## monoclinic HfO₂, Liᵢ–Si_Hf, charge 0, spin 1/2, about C1 symmetry, nucleus: O with 1 Si at 1.64 Å and 2 Hf at 2.10 to 2.18 Å, 1.64 Å from the atom with the most spin
r2SCAN on HSE06 geometries results
remark: this charge is never the stable one; in a test radical the isotropic part was over 25% off the all-electron value
¹⁷O isotropic hyperfine coupling constant: -42.9 MHz
anisotropic ¹⁷O hyperfine coupling constant b (A∥ = a + 2b): -9.54 MHz

## Si-I, Zn_Si–Zn_Si, lowest-energy configuration for each charge state
HSE06 results
remark: the spin is unsure
lowest principal value of the force dipole tensor at defect charge q = 0 (positive when it dilates the crystal): -2.2 eV
median of the three elastic dipole tensor eigenvalues for the defect with charge 0 (positive when the crystal tends to expand): 7.4 eV
P1 in the 0 charge state (elastic dipole principal values ordered P1 ≥ P2 ≥ P3, positive for dilatation of the crystal): 7.4 eV

## reaction AlCpCl2* → AlCl2* + (Cp)* on Al-terminated D023-ZrAl3(110)
RPBE//rev-vdW-DF2 results
remark: this method puts whole depositions too far uphill
reaction energy with each species adsorbed separately: -0.06 eV

## diffusion of the Mo vacancy along the coincidence interface of tetragonal MoSi2(110) with Si-terminated 3C-SiC(111), commensurate 4:9 interface supercell, rotated 0.1°, SiC strained -2%/-2.3%
PBEsol results
remark: the same calculation in r2SCAN missed its lab check; an idealized interface
[1̄11] migration barrier: 3.71 eV
Ea for in-plane migration perpendicular to [1̄11]: 3.71 eV
lowest-direction migration energy relative to bulk: -1.92 eV
migration barrier in the easiest direction minus the bulk's, plus the segregation energy: -3.26 eV

## wurtzite ZnO (space group P63mc), Mn on Zn's site, charge 0, spin 5/2, about C3v symmetry, nucleus: Mn with 4 O at 2.03 to 2.04 Å, part of the defect and with the most spin
HSE06 results
remark: transition-metal guests' couplings missed their lab check; the orbital term is left out, and may be large
⁵⁵Mn principal hyperfine coupling constant of smallest magnitude: -138 MHz
⁵⁵Mn principal hyperfine coupling constant of intermediate magnitude: -138 MHz
⁵⁵Mn hyperfine matrix eigenvalue with the largest absolute value: -138 MHz
⁵⁵Mn A_iso (core-polarisation contribution): -232 MHz

## gas-phase dissociation NbF5(thf)⁻ → NbF4(thf) + F⁻, thf: tetrahydrofuran
ωB97M-V//ωB97X-D3(BJ) results
remark: not checked against measurements
reaction energy for dissociation at 0 K: 3.45 eV

## gas-phase ligand exchange between AlH₂(C₂H₅) and SiH₄ to form AlH₃ and SiH₃CH₂CH₃
ωB97X-D3(BJ) results
first reactant's reacting Al–C bond length: 1.95 Å
Al-C Mayer BO (reacting bond, reactant 1): 1.03
Al Hirshfeld charge (first reactant): 0.51 e
length of the reacting Si–H bond in the second reactant: 1.48 Å
Mayer bond order of the reacting Si-H bond in the second reactant: 0.96
Hirshfeld atomic charge q(Si) in the second reactant: 0.29 e

## gaseous SiCl3(acac), name: (acetylacetonato)trichlorosilane
binary-encounter-Bethe (BEB) theory on G0W0 levels//ωB97X-D3(BJ) results
remark: not checked against measurements
E(σ_max) for electron-impact ionization: 74 eV